Simulation summary

1. monoclinic Co1 Ge1 Ni1 Si1 in P2_1: DFT-PBEsol lattice parameter a 4.513 angstrom, cell length b 4.498 angstrom, c-axis length 4.525 angstrom, D_calc 7.894 g cm⁻³, mean nearest-neighbour (NN) spacing 2.347 angstrom, ∠(a, c) of the conventional cell 90.44 °